## GaPSSe3 in P1
r2SCAN+D3(BJ)-ATM results
remark: doubtful: it includes the strain energy of another functional's geometry
formation energy per atom: -0.4 eV atom⁻¹

## C1 Ta1 Ti1 in I4_1md
r2SCAN results
formation energy per atom: -0.7 eV atom⁻¹

## CsRb3Br8 in Cm
HSE06 results
formation energy per atom: -1.3 eV atom⁻¹

## InAl3P3Bi in P3m1
HSE06 results
formation energy per atom: -0.4 eV atom⁻¹

## ordered Zr1.5Ti0.5FeAl3 in R3m
r2SCAN results
remark: doubtful
formation energy per atom: -0.5 eV atom⁻¹

## Ga1 Ir2 Nb1 in I4/mmm
r2SCAN results
formation energy per atom: -0.6 eV atom⁻¹

## Pb2Zn2STe2Se in Pm
PET-OMAD-S (machine-learned potential) results
formation energy per atom: -0.4 eV atom⁻¹

## ordered LiCd0.5Zn0.5P in R3m
rSCAN results
remark: doubtful: it includes the strain energy of another functional's geometry
formation energy per atom: -0.6 eV atom⁻¹

## Au4 Cu1 In1 in C2/m
PET-OMat-S (machine-learned potential) results
formation energy per atom: -0.1 eV atom⁻¹

## N1 Pd1 Zr2 in R-3m
r2SCAN+rVV10 results
formation energy per atom: -1.2 eV atom⁻¹

## NaSi in P3m1
r2SCAN+D3(BJ) results
formation energy per atom: 0.0 eV atom⁻¹

## Al2Ga3N4P in Imm2
PBEsol results
formation energy per atom: -0.7 eV atom⁻¹

## In4 O8 Sn1 in C2/m
PBEsol results
formation energy per atom: -1.6 eV atom⁻¹

## Al2 B1 Cu6 in Fm-3m
PBEsol results
formation energy per atom: 0.0 eV atom⁻¹

## ditin trioxide in R-3
r2SCAN+rVV10 results
formation energy per atom: -1.7 eV atom⁻¹

## Pt4SO3 in I-42m
rSCAN results
remark: doubtful: it includes the strain energy of another functional's geometry
formation energy per atom: -0.4 eV atom⁻¹

## Ca1 Sn1 Zn1 in F-43m
PET-MAD-S 1.6 (machine-learned potential) results
formation energy per atom: -0.5 eV atom⁻¹

## Cs1 Sb1 Te2 in R3m
PET-OMat-S (machine-learned potential) results
formation energy per atom: -0.5 eV atom⁻¹

## Fe2 V1 in Immm
PBEsol results
remark: doubtful
formation energy per atom: -0.1 eV atom⁻¹

## Al1 Nb1 W2 in P4_2/mmc
r2SCAN results
formation energy per atom: -0.2 eV atom⁻¹

## LaPd4Pt in Cmmm
r2SCAN-L results
remark: doubtful: it includes the strain energy of another functional's geometry
formation energy per atom: -0.6 eV atom⁻¹

## ordered Cd0.2Hg0.8Te in R3m
PET-MAD-S 1.6 (machine-learned potential) results
formation energy per atom: -0.3 eV atom⁻¹

## N1 Ni6 Zn2 in P4/mmm
PBEsol results
formation energy per atom: -0.2 eV atom⁻¹

## Cs1 H1 I2 in I4/mcm
PBEsol results
formation energy per atom: -1.0 eV atom⁻¹